Calculated properties

According to r2SCAN, HfLi3AuHg [P3m1] has an E_form of -0.3 eV atom⁻¹.
At the r2SCAN level, C substituting for O (4-fold site) in bridgmanite (MgSiO3) [Pnma] (1 in 24) shows a net spin magnetization integrated over the cell of 2 μ_B and a largest atomic spin magnetic moment of 1.037 μ_B.
At the GW (G0W0 from r2SCAN) level, Al₂Te₅ [Cmc2₁, No. 36] shows a computed Eg of 1.7 eV.
According to optB86b-vdW, a SnNiBa(001) slab [P2₁3, No. 198] (10.3 Å film) (remark: doubtful: it includes the strain energy of another functional's geometry) has an E_surf of 0.9 J m⁻².
According to HSE06, Cd3HgO4 [Pmn21] has a computed minimum vertical band gap of 0.605 eV.
According to PBEsol, a film, in (100) orientation, of Y₅P₄S (about 9 Å thick ({310} on the underlying cubic axes), with In for the outermost Y) (remark: doubtful) has a vacuum work function of 4.4 eV.
According to PBEsol, a RbCl₃(100) slab [P1̄, No. 2] (5.5 Å film) has a computed minimum vertical band gap of 2.560 eV.
According to PBEsol, C substituting for As in Cd2Ge2P3As [C2] (1 in 4) (remark: doubtful) has a substitution energy of 2.8 eV.
At the LDA level, AgKCO₃ [Pcca, No. 54] shows a computed width of the largest electronic gap close to EF of 2.241 eV and a computed occupied-unoccupied gap of 2.241 eV.
According to PBEsol, a (110) film of Ti4FeNi (about 8 Å thick) has an a-axis lattice constant of 4.182 Å, a b lattice parameter of 9.508 Å, an average nearest-neighbor distance of 2.430 Å and a thickness excluding van der Waals radii of 6.221 Å.
At the mBEEF level, Lu₂Ge₂O₇ [C2/m, No. 12] shows an electron effective mass of 0.42 mₑ.
At the MACE-MPA-0 (machine-learned potential) level, AlCu₃Ca₂Ge₄ [P4̄m2, No. 115] shows a C44 of 36.18 GPa and a Poisson's ratio (Hill) of 0.296.
According to MACE-MPA-0 (machine-learned potential), Lu4Zr3TiO14 [R-3m] has an E_form of -3.6 eV atom⁻¹.
At the PBEsol level, GaHg₂CuTe₄ [I4̄2m, No. 121] shows a volume per atom of 30 Å3/atom.
According to LAK, CrIrSc₂O₈ [Cmmm, No. 65] has a density of electronic states g(E) within roughly 0.4 eV on either side of the Fermi level of 0.278 states/eV per atom, a spin polarization ratio near the Fermi energy of 67.72 % and a largest atomic spin magnetic moment of 1.696 μ_B.
According to HSE06, an Al₃Zr₂(110) slab [P4/m, No. 83] (14.0 Å film) (remark: doubtful: it includes the strain energy of another functional's geometry) has an E_surf of 2.3 J m⁻².